MACE-MPA-0 (machine-learned potential) run on SnZrTe4, sheet, -1% in-plane biaxial strain finished: total energy per atom referenced to zero strain = 1.389 meV/atom, average in-plane stress (tensile positive) = -0.448 N/m
PET-MAD-S 1.6 (machine-learned potential) run on AlTa2TiC2 (No. 156), [11-20], [0001] shear strain component = +2.25% finished: total energy per atom referenced to zero strain = 2.989 meV/atom, shear stress component = 3.255 GPa
GFN1-xTB (tight binding) run on Sn5Ge5Si2 (No. 8), [100], [010] shear strain component = +1.8% finished: total energy per atom referenced to zero strain = 0.753 meV/atom, shear stress component = 0.481 GPa
r²SCAN+D3(BJ) run on W2NbTaS8 (No. 1), biaxially strained by -2% in the (100) plane finished: total energy per atom referenced to zero strain = 14.34 meV/atom, mean in-plane stress (negative in compression) = -6.170 GPa